At the PET-MAD-S 1.6 (machine-learned potential) level, rhombohedral Cu4BaP2 (#166) shows a K_0 of 86 GPa. According to HSE06, cadmium incorporated on the germanium sublattice (CdGe) in quartz-type GeO2 (11.1% Cd doping) has a calculated largest gap near E_F of 2.414 eV, a calculated ε(lowest unoccupied) − ε(highest occupied) of 1.142 eV, a total spin moment per cell of 2 Bohr magnetons and a largest on-site spin moment of 0.727 Bohr magnetons. Experiment gives undoped GeO2 (hexagonal, quartz type, P3121) a band gap of 6.6 eV. According to HISS, Pt5GaBi (P4/mmm) has an average DOS within approximately ±0.4 eV of the Fermi level of 0.195 states/eV per atom. At the MS0 level, cubic NiCo7 (#225) shows an average DOS within approximately ±0.4 eV of the Fermi level of 0.662 states/eV per atom, a spin polarisation in the vicinity of the Fermi level of -54.52 % and a largest on-site spin moment of 1.774 Bohr magnetons. According to HSE06, a (001) slab of MnKO4 (~11 Å thick) has a calculated energy gap of 3.23 eV. According to r2SCAN+D3(BJ)-ATM, orthorhombic PdSc (#63) has an average DOS within approximately ±0.2 eV of the Fermi level of 0.650 states/eV per atom and an average Fermi velocity of 4.474 10⁵ m/s. According to HLE17, a nanosheet of monoclinic Sn3ZrS7Se (#6) (layer count 2) has an electron effective mass of 0.44 m0. At the HSE06 level, Ta substituting for Nb in Nb3Rh (Pm-3n) (1 in 24) (remark: doubtful: it includes the strain energy of another functional's geometry) shows a ΔE_sub of -0.09 eV. At the r2SCAN level, boron incorporated on the carbon sublattice (BC) (site 3 of 3) in tetragonal Zr8C4O (#115) (1 of 8 replaced) shows an average DOS within approximately ±0.4 eV of the Fermi level of 0.486 states/eV per atom. At the vdW-DF3-opt1 level, trigonal MoVP2 (10-10) (#164) (8.1 Å thick) shows a work function of 4.94 eV. At the optB88-vdW level, Cr substituting for W in WIrO4 (Cmmm) (1 in 4) shows an average DOS within approximately ±0.4 eV of the Fermi level of 0.357 states/eV per atom, a spin polarisation in the vicinity of the Fermi level of 11.03 %, a total spin moment per cell of 1.801 Bohr magnetons and a largest on-site spin moment of 2.340 Bohr magnetons. According to PBEsol, the (100) surface of Y2SiS (I41/amd) (11.2 Å film) has a work function of 3.82 eV. According to PBEsol, manganese incorporated on the tin sublattice (MnSn) in orthorhombic SnCa2O4 (#55) (1 of 8 replaced) has a total spin moment per cell of 3 Bohr magnetons and a largest on-site spin moment of 2.599 Bohr magnetons. At the r2SCAN level, P substituting for Sb (next to 1 Al, 2 Ga and 1 In) in InGa4AlSb6 (P2) (1 in 24) shows a unit-cell edge length a of 6.176 Å, a unit-cell parameter b of 6.178 Å, a lattice parameter c of 9.774 Å, an average distance from the impurity site to the 4 nearest atoms of 2.475 Å and a lattice volume change on a per-atom basis of -1.407 %. At the HSE06 level, rubidium incorporated on the strontium sublattice (Rb_Sr) in monoclinic V2SrO5 (#11) (1 of 4 replaced) shows a calculated ε(lowest unoccupied) − ε(highest occupied) of 0.000 eV. At the HSE06 level, aluminum incorporated on the gallium sublattice (AlGa) (next to 8 Ga, 2 La and 2 Sc) in tetragonal Ga6ScLa (#123) (1 of 24 replaced) shows a ΔE_sub of 0.14 eV. According to LDA, orthorhombic MoTaSi (001) (#62) (8.0 Å thick) has a work function of 4.78 eV. At the HSE06 level, gallium incorporated on the silicon sublattice (GaSi) (site 1 of 3) in trigonal Co6TiSi6 (#162) (1 of 18 replaced) (remark: doubtful: the cells may be in different spin or electronic states, so their differences needn't come from the stated change) shows a spin polarisation in the vicinity of the Fermi level of -2.40 % and a total spin moment per cell of 3.784 Bohr magnetons. At the HSE06 level, cubic RuSeTe (001) (#198) (9.2 Å thick) shows a surface energy σ of 0.99 J m⁻². At the r2SCAN level, trigonal Ca2H3Br (#164) shows a K_0 of 45 GPa. At the TASK level, orthorhombic CuGeNO (010) (#26) (13.5 Å thick) shows a CBM depth below vacuum of 3.87 eV. At the r2SCAN+rVV10 level, Na2Li2IrO4 (C2/m) (remark: doubtful: it includes the strain energy of another functional's geometry) shows a formation energy from the elements of -1.58 eV per atom. According to HSE06+D3(BJ), trigonal Pt4TiS3Se7 (#156) has an average DOS within approximately ±0.4 eV of the Fermi level of 0.151 states/eV per atom. According to LDA, rhombohedral Pd3S2 (#155) (remark: doubtful: it includes the strain energy of another functional's geometry) has a formation energy from the elements of -0.34 eV per atom.